Simulation summary

HSE06 on r²SCAN+rVV10 geometries gives a vacuum-separated HfO2 (001) slab containing 3 cation planes and constructed from the non-centrosymmetric orthorhombic structure (space group Pca2_1) (polar axis c, with 1 × (OH⁻ added on the positive face and H⁺ added on the negative face) per 26 Å² cell) (remark: this method missed its lab check; sensitive to the arrangement of H; the k-mesh can miss a band edge) an ionisation energy (from the bulk band edge, polarization's positive face) of 7.71 eV and an ionisation energy (from the bulk band edge, polarization's negative face) of 7.97 eV.
harmonic transition-state theory on optB88-vdW//rev-vdW-DF2 predicts that Ir(C2H4)(acac)* → Ir(C2H4)* + acac* on Ir(111) (acac: acetylacetonate) (remark: the same calculation in rev-vdW-DF2 missed its lab check on barriers; no saddle, and the path may rise further) has a log10 of the forward rate constant in s⁻¹ (200 °C) of 9.3, a log10 of the forward rate constant in s⁻¹ (300 °C) of 10.2, a log10 of the forward rate constant in s⁻¹ (400 °C) of 10.8 and a log10 of the backward rate constant in s⁻¹ (300 °C, per site at unit coverages) of 10.0.
optB88-vdW//rev-vdW-DF2 gives the reaction CH3C(O)CHCCHC* + O* → CH2C(O)CHCCHC* + OH* on Ru(0001) (remark: the same calculation in rev-vdW-DF2 missed its lab check; the barrier may be too low, as DFT didn't follow the whole path) an activation barrier from the separately adsorbed reactants of 1.55 eV.
r²SCAN+rVV10 predicts that In/Ta-substituted TiO2 with the α-PbO2 crystal structure (1 Ti-site In and 1 Ti-site Ta per 8 f.u.) (lowest arrangement found, stress-free, space group C2) (remark: not checked against measurements; the α-PbO2-type cell's phonons weren't tested) has a shortest lattice constant of 4.606 Å, a middle lattice constant of 4.959 Å, a longest lattice constant of 5.575 Å, a volume per formula unit of 31.83 Å³ and a largest displacement from an ideal site of 0.21 Å.
DD-r²SCAN predicts that the Sc_La defect in hexagonal La2O3 (in its lowest form at each charge) (remark: not checked against measurements) has a transition level above valence band (+1/0) of 1.09 eV, a pressure coefficient of the transition level's height above the valence band (+1/0) of -17 meV/GPa and a pressure coefficient of the transition level's depth below the conduction band (+1/0) of 20 meV/GPa.
PBE0-D3(BJ)/SMD//B3LYP-D4 with 12 explicit outer waters predicts that the reaction [Mn(NH3)(H2O)5]²⁺ + NH3 ⇌ [Mn(NH3)2(H2O)4]²⁺ + H2O in aqueous solution (remark: the same calculation in ωB97M-V/SMD missed its lab check; the method's mean absolute error on like measurements is 2.2 log units) has a log10 of the binding constant at 25 °C of 2.2.
PBE0-D3(BJ) on r²SCAN+rVV10 geometries predicts that one H2 molecule in a-SiO2 (at one cell's lowest site, centred 3.06 Å from the nearest atom of the undisturbed glass, closest contact H to O 2.78 Å) (remark: not checked against measurements; a learned potential made the glass) has a solution energy (from the free gas, negative if bound) of -0.16 eV.
HISS predicts that O vacancy with added N near the amorphous SiO2/amorphous InGaZnO4 interface (model 2) (0.5 Å into the amorphous InGaZnO4 from interface 1) (remark: one site in one model; the same calculation in HSE06 missed its lab check) has a transition level above valence band of amorphous InGaZnO4 (0/-1) of 2.53 eV.
ωB97M-V//ωB97X-D3(BJ) predicts that gaseous HfCl4(C2H4) (name: tetrachloro(ethylene)hafnium) has a C 2p share of the extra electron's orbital in the relaxed anion of 59 %, a Hf 5d share of the extra electron's orbital in the relaxed anion of 22 %, a Cl 3p share of the extra electron's orbital in the relaxed anion of 10 %, a share of the extra electron's orbital in the relaxed anion that lies outside the free atoms' occupied shells of 5 % and a root-mean-square radius of the extra electron's orbital in the relaxed anion of 1.9 Å.
LAK on r²SCAN geometries gives an In atom (neighbours O at 2.03, 2.07, 2.11, 2.32 and 2.49 Å; nearest metal Zn at 3.14 Å; 4.53 Å from the defect) at an O vacancy (charge +1; the missing O was bonded to 1 In and 2 Zn; nearest metals Zn at 1.7 Å, In at 1.9 Å, Zn at 2.3 Å, In at 3.3 Å and Zn at 3.3 Å) in non-crystalline InGaZnO4 formed by cooling at 270 kelvin per picosecond (remark: not checked against measurements; a learned potential made the glass; it may ionize in a larger cell; the isotropic part lacks core polarization; this form is never the stable one in HSE06) an isotropic ¹¹⁵In hyperfine coupling of 47.6 MHz, a principal ¹¹⁵In hyperfine value (smallest in size) of 46.8 MHz, a principal ¹¹⁵In hyperfine value (middle in size) of 47.2 MHz and a principal ¹¹⁵In hyperfine value (largest in size) of 48.8 MHz.
RPBE//rev-vdW-DF2 gives N2H4(ad) → 2 NH2(ad) on Mo(110) ((CH3)3CN precoverage: 1.7 nm⁻²) (1.75 nm² cell) (remark: any barrier to entering the layer is left out) an energy of the transition state relative to the gas-phase reactant of -0.57 eV.
rev-vdW-DF2//r²SCAN+rVV10 predicts that the ligand transfer O* + CCl4 → O-CCl3* + Cl*, which hands Cl to a top Zn atom (originally bonded to 3 O) on clean wurtzite ZnO(10-10) surface (1.34 nm² cell) (remark: not checked against measurements; other bonds change too) has a reaction energy (from the separated reactants to the product) of -3.00 eV.
PBEsol on r²SCAN+rVV10 geometries gives a free-standing (112) film of 12 cation layers cut from tetragonal (P42/nmc) Hf0.5Zr0.5O2 (indexed on a 3.6 × 3.6 × 5.2 Å cell, Hf and Zr in alternate planes, bare) (remark: not checked against measurements) an energy of the crystal that it was cut from relative to the bulk monoclinic (P21/c) phase of 106.6 meV per cation.
CCSD(T)//ωB97X-D3(BJ) gives dissociative electron ionisation of an isolated InHI2 molecule into InI2⁺, atomic hydrogen and 2 outgoing electrons (remark: not checked against measurements) a thermochemical threshold energy at 0 K of 10.06 eV.
rev-vdW-DF2 predicts that HfCl4 adsorbed on bare Ni(111) (coverage 1.20 per nm², intact) has a shortest bond from adsorbate Hf to surface Ni of 2.29 Å.
ωB97M-V//ωB97X-D3(BJ) predicts that the dissociative attachment of a free electron to SnCl3Br (gas phase, products SnCl2Br⁻ and Cl) (remark: not checked against measurements) has a thermochemical threshold energy at 0 K of -0.53 eV.